First-principles data

Calculations on the short-circuited Rh/BaTiO₃/Rh heterostructure (tetragonal P4mm film, all layers (001)-oriented) (16 cation-containing layers, TiO₂/BaO lower/upper terminations, face-centred cubic Rh strained into registry with the film, atomically abrupt, monodomain, after spontaneous down-to-up polarization reversal) with spin-polarized r2SCAN+rVV10 on geometries relaxed without spin (remark: the same calculation in HSE06 missed its lab check) yield an electron barrier (interface that the polarization points away from) of 0.48 eV, an electron barrier (interface that the polarization points toward) of 0.77 eV, a hole barrier (interface that the polarization points away from) of 1.75 eV and a hole barrier (interface that the polarization points toward) of 1.46 eV.
Calculations on ferroelectric orthorhombic (Pca2_1) Hf₀.₅Zr₀.₅O₂(001) sandwiched between short-circuited Si-terminated CoSi₂(001) electrodes (ordered-alloy film of 16 cation layers, fluorite-structure CoSi₂ strained to the film lattice, monodomain with sharp interfaces, polarization relative to the cubic fluorite phase) with HSE06 band edges on the r2SCAN+rVV10 line-up (remark: this method missed its lab check; the electrode is strained by up to 5.1%) yield an electron barrier (interface that the polarization points away from) of 1.97 eV, an electron barrier (interface that the polarization points toward) of 1.93 eV, a hole barrier (interface that the polarization points away from) of 3.78 eV and a hole barrier (interface that the polarization points toward) of 3.81 eV.
With TASK on r2SCAN+rVV10 geometries, we obtain for a polar Pca2_1 HfO₂(001) slab between the (111) faces of two palladium electrodes shorted together (monodomain ferroelectric 8 cation layers thick, fcc Pd strained to be commensurate with it, sharp interfaces, zero of polarization at cubic fluorite) (remark: the same calculation in HSE06 missed its lab check; the electrode is strained by up to 5.3%; an electrode reconstructed) an electron barrier (interface that the polarization points away from) of 3.38 eV, an electron barrier (interface that the polarization points toward) of 3.84 eV, a hole barrier (interface that the polarization points away from) of 2.49 eV and a hole barrier (interface that the polarization points toward) of 2.04 eV.
With PBEsol on r2SCAN+rVV10 geometries, we obtain for a BaTiO₃(001) thin-film capacitor (polar tetragonal P4mm phase) with TiC(001) electrodes at zero bias (short circuit) (17 cation planes thick, ending in TiO2, rock-salt TiC strained to fit the film, abrupt single-domain model) (remark: the same calculation in HSE06 missed its lab check; the electrode is strained by up to 8.2%; carriers spilled into the film in r2SCAN+rVV10, so barriers and fields reflect a pinned band edge, not the interface) an electron barrier (interface that the polarization points away from) of 0.55 eV, an electron barrier (interface that the polarization points toward) of -0.17 eV, a hole barrier (interface that the polarization points away from) of 1.26 eV and a hole barrier (interface that the polarization points toward) of 1.98 eV.
With spin-polarized r2SCAN+rVV10 on geometries relaxed without spin, we obtain for a shorted capacitor of polar (Pca21) HfO2 (001) between LaO-ended LaNiO3(001) electrodes (8 cation planes thick, cubic perovskite LaNiO3 strained to fit the film, abrupt single-domain model, polarization counted from cubic fluorite) (remark: the same calculation in HSE06 missed its lab check; the electrode is strained by up to 6.6%; an electrode reconstructed) an electron barrier (interface that the polarization points away from) of 3.33 eV, an electron barrier (interface that the polarization points toward) of 3.03 eV, a hole barrier (interface that the polarization points away from) of 1.59 eV and a hole barrier (interface that the polarization points toward) of 1.89 eV.
With r2SCAN+rVV10, we obtain for ferroelectric orthorhombic (Pca2_1) HfO₂(111) sandwiched between short-circuited Si-terminated CoSi₂(111) electrodes (6 cation layers thick, fluorite-type CoSi₂ strained to match the film, abrupt interfaces, single domain, polarization relative to cubic fluorite) (remark: the same calculation in HSE06 missed its lab check; the electrode is strained by up to 5.3%) an electron barrier (interface that the polarization points away from) of 1.78 eV, an electron barrier (interface that the polarization points toward) of 2.07 eV, a hole barrier (interface that the polarization points away from) of 3.19 eV and a hole barrier (interface that the polarization points toward) of 2.90 eV.
With PBEsol on r2SCAN+rVV10 geometries, we obtain for (0001)-oriented wurtzite Al₀.₆₇Sc₀.₃₃N between shorted (111)-oriented aluminum electrodes (8 cation planes thick, ordered alloy with zigzag chains of the rarer cation, fcc Al strained to fit the film, abrupt single-domain model, with 1/3 N removed and 1/3 O added for each outermost cation at its top interface, polarized toward the top interface) (remark: the same calculation in HSE06 missed its lab check; an electrode reconstructed; a band edge may be pinned at the Fermi level) an electron barrier (interface that the polarization points away from) of 0.69 eV, an electron barrier (interface that the polarization points toward) of 0.24 eV, a hole barrier (interface that the polarization points away from) of 2.05 eV and a hole barrier (interface that the polarization points toward) of 2.49 eV.
Calculations on a shorted capacitor of polar (Pca21) Hf0.5Zr0.5O2 (001) between Mo(110) electrodes (8 cation planes thick, ordered alloy, bcc Mo strained to fit the film, abrupt single-domain model, polarization counted from cubic fluorite, with 1/2 N added for each outermost cation at its top interface, polarized away from the top interface) with HSE06 band edges on the r2SCAN+rVV10 line-up (remark: this method missed its lab check) yield an electron barrier (interface that the polarization points away from) of 1.93 eV, an electron barrier (interface that the polarization points toward) of 1.93 eV, a hole barrier (interface that the polarization points away from) of 3.84 eV and a hole barrier (interface that the polarization points toward) of 3.84 eV.
Calculations on (0001)-oriented wurtzite Al₀.₆₇Sc₀.₃₃N between shorted (111)-oriented platinum electrodes (8 cation planes thick, ordered alloy with zigzag chains of the rarer cation, fcc Pt strained to fit the film, single domain, with 1 N added for each outermost cation at its top interface, polarized away from the top interface) with LDA on r2SCAN+rVV10 geometries (remark: the same calculation in HSE06 missed its lab check; an interface reacted) yield an electron barrier (interface that the polarization points away from) of 1.85 eV, an electron barrier (interface that the polarization points toward) of 1.73 eV, a hole barrier (interface that the polarization points away from) of 0.88 eV and a hole barrier (interface that the polarization points toward) of 1.00 eV.
Calculations on (0001)-oriented wurtzite ZnO between shorted (111)-oriented iridium electrodes (8 cation layers, fcc iridium pseudomorphic to the film, single ferroelectric domain, abrupt junctions) with LDA on r2SCAN+rVV10 geometries (remark: the same calculation in HSE06 missed its lab check; carriers spilled into the film in r2SCAN+rVV10, so barriers and fields reflect a pinned band edge, not the interface) yield an electron barrier (interface that the polarization points away from) of -0.66 eV, an electron barrier (interface that the polarization points toward) of 0.15 eV, a hole barrier (interface that the polarization points away from) of 1.41 eV and a hole barrier (interface that the polarization points toward) of 0.60 eV.
With TASK on r2SCAN+rVV10 geometries, we obtain for a short-circuited capacitor of tetragonal P4mm BaTiO₃(001) with Rh-terminated RhAl(001) electrodes (tFE = 17 cation layers, BaO-terminated, RhAl (CsCl type) strained to the FE lattice, sharp interfaces, single domain) (remark: the same calculation in HSE06 missed its lab check; the electrode is strained by up to 5.7%) an electron barrier (interface that the polarization points away from) of 0.56 eV, an electron barrier (interface that the polarization points toward) of 0.50 eV, a hole barrier (interface that the polarization points away from) of 2.07 eV and a hole barrier (interface that the polarization points toward) of 2.13 eV.
With r2SCAN+rVV10, we obtain for a polar Pca2_1 Hf₀.₅Zr₀.₅O₂(001) slab between the (110) faces of two tungsten electrodes shorted together (film: ordered alloy of 8 cation planes, electrodes: bcc W strained to the film, interfaces: abrupt, single domain, P reference: cubic fluorite, added O at top interface: 1/2 per outermost cation, P direction: toward top interface) (remark: the same calculation in HSE06 missed its lab check) an electron barrier (interface that the polarization points away from) of 1.53 eV, an electron barrier (interface that the polarization points toward) of 1.41 eV, a hole barrier (interface that the polarization points away from) of 3.08 eV and a hole barrier (interface that the polarization points toward) of 3.21 eV.